* α-cristobalite SiO2(101) with 4.9 single silanols per nm², etch step (*O)SiCl3 + Cl2(g) → *OCl + SiCl4(g) (Cl2 breaking the last Si-O back bond; once the site has reacted with 2 HCl), 1.63 nm² cell: HSE06-D3(BJ)//r2SCAN+rVV10 (remark: not checked against measurements) energy change on adsorption of the intact reactant (negative if bound) -0.29 eV, ΔE (separated reactants → separated products) 1.56 eV, reaction energy from separated reactants to adsorbed products 1.17 eV, E_des of the gaseous product 0.40 eV